Simulation summary

With harmonic transition-state theory on optB88-vdW//rev-vdW-DF2, we obtain for the reaction Ru(C2H5)Cp(CO)2* → Ru(cyclo[CCHCHCHCH])(C2H5)(CO)2* + H* on Ru(0001) precovered with 3.1 C2H5 per nm² (A = 1.59 nm²) (remark: the same calculation in rev-vdW-DF2 missed its lab check on clean surfaces' barriers; any barrier to entering the layer is left out; may be too fast, as any rise to the separated fragments isn't counted) a log10 of the reactive sticking coefficient at 300 °C, neglecting site blocking by the layer of 0.0.
Calculations on the elementary step SiH$_3$N(CH$_3$)$_2$* → SiH$_2$N(CH$_3$)$_2$* + H* on tetragonal MoSi$_2$(112) (Si termination) with C$_6$H$_6$ pre-adsorbed at 1.8 per nm² (A = 1.65 nm²) with harmonic transition-state theory on optB88-vdW//rev-vdW-DF2 (remark: the same calculation in rev-vdW-DF2 missed its lab check on clean surfaces' barriers; the barrier may be too high, as the path starts above the reactants' lowest state; any barrier to entering the layer is left out; may be too fast, as any rise to the separated fragments isn't counted) yield a log10 of the reactive sticking coefficient at 300 °C, neglecting site blocking by the layer of -3.4.
With harmonic transition-state theory on RPBE//rev-vdW-DF2, we obtain for the reaction Si2Cl6* → SiCl2SiCl3* + Cl* on Si-terminated Mo3Si(110) precovered with 5.2 I per nm² (1.35 nm² cell) (remark: a lower path may have been missed; only an estimate, as no saddle converged; may be too fast, as any rise to the separated fragments isn't counted) a log10 of the reactive sticking coefficient at 300 °C, neglecting site blocking by the layer of -24.5.
With harmonic transition-state theory on RPBE//rev-vdW-DF2, we obtain for the reaction HCOOH* → CHOH* + O* on Ir(211) precovered with 1.6 (MeCp) per nm² (1.82 nm² cell) (remark: any barrier to entering the layer is left out) a log10 of the reactive sticking coefficient at 300 °C, neglecting site blocking by the layer of -6.8.
With harmonic transition-state theory on RPBE//rev-vdW-DF2, we obtain for the reaction Rh(MeCp)(chd)* → Rh(chd)* + (MeCp)* on Rh(211) precovered with 11.2 H per nm² (1.78 nm² cell, chd: 1,3-cyclohexadiene) (remark: may be too fast, as any rise to the separated fragments isn't counted) a log10 of the reactive sticking coefficient at 300 °C, neglecting site blocking by the layer of -14.4.
With harmonic transition-state theory on RPBE//rev-vdW-DF2, we obtain for the reaction Al(N(CH3)2)3* → Al(N(CH3)2)2* + N(CH3)2* on Al/Ni-terminated NiAl(110) precovered with 3.7 PF3 per nm² (1.64 nm² cell) (remark: may be too fast, as any rise to the separated fragments isn't counted) a log10 of the reactive sticking coefficient at 300 °C, neglecting site blocking by the layer of -34.8.
Calculations on bond cleavage in Si$_3$H$_8$* giving SiH$_3$SiH$_2$SiH$_2$* + H* on Si-terminated C54-TiSi$_2$(111) after preadsorption of 15.4 F atoms nm⁻² (A = 1.36 nm²) with harmonic transition-state theory on rev-vdW-DF2 (remark: this method missed its lab check on clean surfaces' barriers; the layer has a lower arrangement that the search missed; the surface itself rearranges; counts from the reactant's rearranged layer; may include a further rebuilding of the surface) yield a log10 of the reactive sticking coefficient at 300 °C, neglecting site blocking by the layer of -14.8.
With harmonic transition-state theory on RPBE//rev-vdW-DF2, we obtain for the decomposition of Ti(CH$_3$)Cl$_3$* to Ti(CH$_2$)Cl$_3$* + H* over aluminum-terminated Al$_3$Ti(110) with preadsorbed chlorine (10.0 atoms/nm²) (A = 1.4 nm²) (remark: the layer has a lower arrangement that the search missed; the surface itself rearranges; the layer rearranges into a higher form than its reference, and a lower one may exist; may include a further rebuilding of the surface; a lower path may have been missed; may be too fast, as any rise to the separated fragments isn't counted) a log10 of the reactive sticking coefficient at 300 °C, neglecting site blocking by the layer of -32.7.
With harmonic transition-state theory on rev-vdW-DF2, we obtain for the reaction Ru(dmbd)(CO)3* → Ru(dmbd)(CO)2* + CO* on Al-terminated RuAl(100) precovered with 1.9 CH3CH(CH2)CH3 per nm² (1.61 nm² cell, dmbd: 2,3-dimethylbutadiene) (remark: this method missed its lab check on clean surfaces' barriers; the saddle has no imaginary mode on a rigid slab; any barrier to entering the layer is left out; may be too fast, as any rise to the separated fragments isn't counted) a log10 of the reactive sticking coefficient at 300 °C, neglecting site blocking by the layer of -0.1.
With harmonic transition-state theory on rev-vdW-DF2, we obtain for CoH(PF$_3$)$_4$* dissociation to CoH(PF$_3$)$_3$* and PF$_3$* on the Si-terminated CoSi$_2$(111) surface at a precoverage of 6.1 Co nm⁻² (A = 1.49 nm²) (remark: this method missed its lab check on clean surfaces' barriers; the program warned about an electronic state; no saddle, as the path falls straight to the products; may be too fast, as any rise to the separated fragments isn't counted; further bonds break past the saddle) a log10 of the fraction of gas-phase collisions with the surface that lead to reaction at 300 °C of 0.0.
With harmonic transition-state theory on rev-vdW-DF2, we obtain for the reaction AlH3(N(CH3)3)* → AlH3* + N(CH3)3* on Al/Sc-terminated Al3Sc(111) precovered with 5.2 I per nm² (A = 1.16 nm²) (remark: this method missed its lab check on clean surfaces' barriers; no saddle was found on the path; may be too fast, as any rise to the separated fragments isn't counted) a log10 of the reactive sticking coefficient at 300 °C, neglecting site blocking by the layer of -2.9.
Calculations on the reaction Pt(CH2CHCH2)2* → Pt(CH2CHCH2)* + CH2CHCH2* on Si-terminated PtSi(011) (axes b < a < c) precovered with 15.8 Si per nm² (1.58 nm² cell) with harmonic transition-state theory on RPBE//rev-vdW-DF2 (remark: the barrier may be far too high, as the path may not begin at the reactant's lowest pose; the surface itself rearranges; the search may have missed a lower arrangement of the layer; may be too fast, as any rise to the separated fragments isn't counted) yield a log10 of the fraction of gas-phase collisions with the surface that lead to reaction at 300 °C of 0.0.
Calculations on the surface reaction (CH$_3$)$_3$CNH$_2$_ads → (CH$_3$)$_3$CNH_ads + H_ads on Mo(110) with 5.3 × 10¹⁴ cm⁻² of preadsorbed Br (A = 1.12 nm²) with harmonic transition-state theory on RPBE//rev-vdW-DF2 (remark: the layer rearranges into a higher form than its reference, and a lower one may exist; any barrier to entering the layer is left out; may be too fast, as any rise to the separated fragments isn't counted) yield a log10 of the reactive sticking coefficient at 300 °C, neglecting site blocking by the layer of -17.2.
Calculations on the reaction Si2H6* → 2 SiH3* on Si-terminated IrSi(011) (axes b < a < c) precovered with 5.1 F per nm² (1.57 nm² cell) with harmonic transition-state theory on r2SCAN+rVV10//rev-vdW-DF2 (remark: the same calculation in rev-vdW-DF2 missed its lab check on clean surfaces' barriers; any barrier to entering the layer is left out; only an estimate, as no saddle converged; further bonds break past the saddle) yield a log10 of the reactive sticking coefficient at 300 °C, neglecting site blocking by the layer of -2.0.
With harmonic transition-state theory on rev-vdW-DF2, we obtain for the reaction RhCl3* → RhCl2* + Cl* on Si-terminated MnP-type RhSi(011) (axes b < a < c) precovered with 12.6 Si per nm² (surface cell area 1.58 nm²) (remark: this method missed its lab check on clean surfaces' barriers; the surface itself rearranges; the layer rearranges into a higher form than its reference, and a lower one may exist; the search may have missed a lower arrangement of the layer; only an estimate, as no saddle converged; may be too fast, as any rise to the separated fragments isn't counted) a log10 of the fraction of gas-phase collisions with the surface that lead to reaction at 300 °C of 0.0.
Calculations on the reaction CoCp2* → Co(cyclo[CCHCHCHCH])(Cp)* + H* on Co/Si-terminated CoSi(100) precovered with 10.2 H per nm² (A = 1.56 nm²) with harmonic transition-state theory on r2SCAN+rVV10//rev-vdW-DF2 (remark: the same calculation in rev-vdW-DF2 missed its lab check on clean surfaces' barriers; any barrier to entering the layer is left out; the slab's lower magnetic state isn't used; may be too fast, as any rise to the separated fragments isn't counted) yield a log10 of the reactive sticking coefficient at 300 °C, neglecting site blocking by the layer of 0.0.
Calculations on the reaction HCl* → Cl* + H* on Ru/Si-terminated CsCl-type RuSi(110) precovered with 3.1 Cl per nm² (A = 0.97 nm²) with harmonic transition-state theory on rev-vdW-DF2 (remark: this method missed its lab check on clean surfaces' barriers; any barrier to entering the layer is left out) yield a log10 of the reactive sticking coefficient at 300 °C, neglecting site blocking by the layer of -0.3.